First-principles data

| formula | system | theory | remark | core-level Ga 2p3/2 binding-energy shift (relative to the substrate's own line) [eV] |
|---|---|---|---|---|
| bare GaN(10-10) | surface Ga atom (bonded to 3 N, and to N of the adsorbate; level with the adsorbate-free surface's top heavy atom) beside intact adsorbed SiH3(NiPr2), coverage 1.01 per nm² | PBEsol ΔSCF on r2SCAN+rVV10 geometries | its lab check passed, but had no case like this; at best metastable, as a reacted form is lower | 0.35 |
| bare β-Ga2O3 (010) surface | surface Ga atom (bonded to H and 3 O; 0.1 Å above the adsorbate-free surface's top heavy atom) beside reacted H2 (split into H (on Ga) and H (on O)), coverage 0.73 per nm² | PBEsol ΔSCF on r2SCAN+rVV10 geometries | its lab check passed, but had no case like this; the surface is metastable, as it has a lower form; other products may be lower | -0.65 |
| clean GaAs(110) | surface Ga atom (bonded to 3 As, and to O of the adsorbate; 0.4 Å below the adsorbate-free surface's top heavy atom; one of 3 alike) beside reacted N2O (split into N2 (with no bond to the surface) and O (on Ga)), coverage 0.74 per nm² | HSE06 ΔSCF on r2SCAN+rVV10 geometries | its lab check passed, but had no case like this; other products may be lower | 0.05 |
| a-InGaZnO4 (6.9 OH/nm²) | surface Ga atom (bonded to 4 O, and to O of the adsorbate; 2.2 Å below the adsorbate-free surface's top heavy atom) beside the adsorbed product of the step O-InCl2* + H2O → O-InCl(OH)* + HCl (earlier: InCl3 monomer binds at O-H and loses Cl as HCl), coverage 0.86 per nm² | HSE06 ΔSCF on r2SCAN+rVV10 geometries | its lab check passed, but had no case like this; one small patch, and a learned potential made the glass; the surface is metastable, as it has a lower form; the product may have lower forms | 0.03 |